formula, space group, case, theory, remark, result
SrAl₂O₄, P2₁/m, -, AM05, doubtful, harmonic average of the effective mass of holes over crystal directions 1.037 m0
Mg₂SnSe₄, Fd-3m, -, PET-OMAD-S+D3(BJ) (machine-learned potential), -, atomic volume 23.7 Å^3/atom
Pb₂Mg₆Se₄Te₃S, Fmm2, biaxially strained by -1% in the (001) plane, HSE06, -, atomic volume 31.1 Å^3/atom
B2PN, I-42d, -, r²SCAN, -, atomic volume 8.6 Å^3/atom
Ta₃ReS₆Se₂, Imm2, -, rVV10, -, atomic volume 20.2 Å^3/atom
IrPd₂Ge₄, P-1, -, mBEEF, -, density of states N(E) averaged over approximately EF ± 0.2 eV 0.308 states/eV per atom
InAlWSe₆, P-31c, -, PET-MAD-S 1.6 (machine-learned potential), -, atomic volume 23.3 Å^3/atom
Cr₂FeGaN, P4/mmm, "biaxially strained by +2.4% in the (001) plane, cell otherwise fixed", PBEsol, -, density of states N(E) averaged over approximately EF ± 0.2 eV 0.863 states/eV per atom; spin polarisation in the vicinity of the Fermi level -7.30 %; largest local spin magnetic moment μ_spin 1.493 μB; magnetocrystalline anisotropy energy E_MCA (positive favors an easy axis) -0.010 meV/atom; magnetocrystalline anisotropy energy density (positive for an easy axis) -0.148 MJ/m³; orbital magnetic moment μL of the most magnetic species 0.066 μB
MnPd₂PtNi₄, P4/mmm, -, PBEsol, -, magnetization M 0.84 μB per atom
RbKHgSb, P-6m2, -, PBEsol, -, E_form -0.27 eV atom⁻¹
Pd3In, Fm-3m, -, SCAN+rVV10, -, atomic volume 15.8 Å^3/atom
Ba₂LaCoO₆, Fm-3m, biaxially strained by +2% in the (001) plane, PBEsol+DMFT, -, max. long-lived d moment (PM state) 1.970 μB; largest instantaneous d-shell magnetic moment 2.329 μB